ScInAl2N4 [P-42m] was studied in GGA-PBEsol, where its elastic stiffness c33 equals 241.0 GPa, its elastic stiffness c44 equals 91.17 GPa, its Voigt-Reuss-Hill Poisson ratio ν_VRH equals 0.319, its longitudinal sound velocity vl (polycrystalline) equals 7.620 km s⁻¹, its transverse acoustic velocity vT in polycrystalline form equals 3.926 km s⁻¹ and its Debye temperature from elastic constants equals 564.0 K.
Within GGA-PBE, cubic Co3Mn [No. 221] (remark: doubtful) is found to have a V/N of 10.3 Å³ per atom.
tetragonal HfZrO4 [No. 115] was studied in SevenNet-l3i5 (machine-learned potential), where its V/N equals 11.5 Å³ per atom.
tetragonal NaLaMn2O6 [No. 123] was studied in MACE-MPA-0 (machine-learned potential) (remark: not the ground state), where its B0 equals 146 GPa.